Calculated properties

double perovskite LiLa2NbO6 by r²SCAN+D3(BJ) => static relative permittivity 31.8
rhombohedral Ca2AuO2Br [#166], -4.5% equibiaxial strain in (0001), other strain components zero by r2SCAN => static relative permittivity 7.7